DFT results

Task: estimate the HSE06 on r2SCAN geometries result for a Zn atom (bonded to 4 O; 2.39 Å from the defect) at interstitial H (charge +1; as a hydroxyl; nearest metals Zn at 2.4 Å, Zn at 2.4 Å, Zn at 2.5 Å, Zn at 2.8 Å and Zn at 2.8 Å) in indium zinc oxide (amorphous, 1 In per 5 Zn) (remark: such values missed their lab check; a learned potential made the glass).
Answer: electric quadrupole interaction constant C_Q(⁶⁷Zn) 26.4 MHz

Q: What does HSE06 on r2SCAN geometries give for a Zn atom (bonded to 5 O; 3.98 Å from the defect) at an O vacancy holding one H (charge +1; as H on metal; the missing O was bonded to 1 Ga and 3 Zn; nearest metals Zn at 1.9 Å, Zn at 1.9 Å, Ga at 2.0 Å, Zn at 2.4 Å and Zn at 3.7 Å) in gallium zinc oxide (amorphous, 1 Ga per 1 Zn) (remark: such values missed their lab check; a learned potential made the glass; the sign means little, as η is near 1)?
A: The electric quadrupole interaction constant C_Q(⁶⁷Zn) is -23.8 MHz.

Task: estimate the LAK on r2SCAN geometries result for a Zn atom (bonded to 5 O; to 4 O without the defect; 2.73 Å from the defect) at interstitial H (charge -1; as a hydroxyl; nearest metals Zn at 2.5 Å, Zn at 2.5 Å, In at 2.7 Å, Zn at 2.7 Å and Zn at 2.8 Å) in amorphous multicomponent oxide with In, Ga and Zn cations in a mole ratio of 1:1:4 (remark: such values missed their lab check; a learned potential made the glass; metals trap two of the electrons, and in HSE06 such forms are almost never as stable as charge +1; includes a lasting rearrangement of the glass).
Answer: electric quadrupole interaction constant C_Q(⁶⁷Zn) 18.3 MHz

Q: What does HSE06 on r2SCAN geometries give for a Zn atom (bonded to 4 O at 1.93 to 2.03 Å) in indium zinc oxide (amorphous, 1 In per 2 Zn) (defect-free, melt-quenched sample 7) (remark: such values missed their lab check; a learned potential made the glass; the sign means little, as η is near 1)?
A: The electric quadrupole interaction constant C_Q(⁶⁷Zn) is 17.0 MHz.

Task: estimate the r2SCAN result for a Zn atom (bonded to 4 O; 3.54 Å from the defect) (the higher in coupling of 2 such) at an O vacancy (charge +2; the missing O was bonded to 1 In and 2 Zn; nearest metals Zn at 2.0 Å, In at 2.1 Å, Zn at 2.4 Å, Zn at 3.4 Å and Zn at 3.4 Å) in amorphous In-Zn oxide (In:Zn = 1:1) (remark: such values missed their lab check; a learned potential made the glass; includes a lasting rearrangement of the glass).
Answer: electric quadrupole interaction constant C_Q(⁶⁷Zn) 21.6 MHz and quadrupolar asymmetry parameter η_Q 0.73

Q: What does r2SCAN give for a Zn atom (bonded to 4 O; 2.87 Å from the defect) at interstitial H (charge +1; as a hydroxyl; nearest metals In at 2.6 Å, Zn at 2.7 Å, In at 2.8 Å, Zn at 2.9 Å and In at 3.0 Å) in amorphous multicomponent oxide with In, Ga and Zn cations in a mole ratio of 1:2:1 (remark: such values missed their lab check; a learned potential made the glass; the sign means little, as η is near 1)?
A: The electric quadrupole interaction constant C_Q(⁶⁷Zn) is 15.0 MHz and the quadrupolar asymmetry parameter η_Q is 0.99.

Task: estimate the HSE06 on r2SCAN geometries result for a Zn atom (bonded to 4 O at 1.91 to 2.28 Å) in amorphous Ga-Zn oxide (Ga:Zn = 1:5) (defect-free, quenched sample 6) (remark: such values missed their lab check; a learned potential made the glass).
Answer: electric quadrupole interaction constant C_Q(⁶⁷Zn) 30.6 MHz

Task: estimate the r2SCAN result for a Zn atom (bonded to 4 O; 3.76 Å from the defect) at interstitial H (charge +1; as a hydroxyl; nearest metals Ga at 2.3 Å, Zn at 2.6 Å, Zn at 2.6 Å, Ga at 3.1 Å and Zn at 3.1 Å) in gallium zinc oxide (amorphous, 2 Ga per 1 Zn) (remark: such values missed their lab check; a learned potential made the glass).
Answer: electric quadrupole interaction constant C_Q(⁶⁷Zn) 18.3 MHz and quadrupolar asymmetry parameter η_Q 0.63